Calculations on VNbO4 [C2/c] with HSE06 yield a minimum atomic pair distance r_min of 1.921 Å.
With PBEsol, we obtain for monoclinic Co2PtNi2 [C2/m, monoclinic] a minimum atomic pair distance r_min of 2.436 Å.
Calculations on monoclinic TiTa5 [P21/m, monoclinic] with r2SCAN yield a minimum atomic pair distance r_min of 2.813 Å.
Calculations on monoclinic K2IrBr6 [C2/m, monoclinic] with r2SCAN yield a minimum atomic pair distance r_min of 2.471 Å.
Calculations on wolframite-type InTaO4 with PBEsol yield a minimum atomic pair distance r_min of 1.898 Å.
Calculations on monoclinic Al4GaP3As2 [Cm, monoclinic] with HSE06 yield a minimum atomic pair distance r_min of 2.372 Å.
With r2SCAN, we obtain for monoclinic Sc2CuGe2 [C2/m, monoclinic] a minimum atomic pair distance r_min of 2.375 Å.
With r2SCAN, we obtain for monoclinic Zr2NiGe2 [C2/m, monoclinic] a minimum atomic pair distance r_min of 2.312 Å.
With HSE06, we obtain for monoclinic NaCdSbS3 [C2/c, monoclinic] a minimum atomic pair distance r_min of 2.436 Å.
With HSE06, we obtain for monoclinic KTaO3 [C2/c, monoclinic] a minimum atomic pair distance r_min of 1.790 Å.
With HSE06, we obtain for monoclinic TiGeO4 [C2/m, monoclinic] a minimum atomic pair distance r_min of 1.876 Å.
Calculations on monoclinic Y6BSe3S2 [C2/m, monoclinic] with r2SCAN yield a minimum atomic pair distance r_min of 2.591 Å.